Se$_{\mathrm{Pt}}$ (q = 0) (site 2 of 2) in Zr$_2$Pt$_3$Se$_{10}$ (space group P$\bar{3}$m1) (45-atom supercell, referenced to the pure elements) was studied in HSE06+D3(BJ) (remark: doubtful: it includes the strain energy of another functional's geometry), where its E$_{form}$ equals 2.12 eV. V$_{\mathrm{Ru}}$ (q = 0) (site 4 of 4) in TaNbRu$_4$Rh$_2$ (space group Pmm2) (32-atom supercell, referenced to the pure elements) was studied in DFT-PBEsol, where its E$_{form}$ equals 2.35 eV.